First-principles data

Crystal  Functional  Remark  Electronic energy of reaction [eV]  Free energy change of the reaction at 200 °C, 1 bar of each gas [eV]  Free energy change of the reaction at 300 °C, 1 bar of each gas [eV]  Free energy change of the reaction at 400 °C, 1 bar of each gas [eV]
reaction MoCp2Cl2(g) + 2 SiH(CH3)3(g) → Mo(s) + 2 SiCl(CH3)3(g) + 2 CpH(g)  RPBE//rev-vdW-DF2  this method missed its lab check, putting depositions too far uphill  -1.35  -2.19  -2.37  -2.54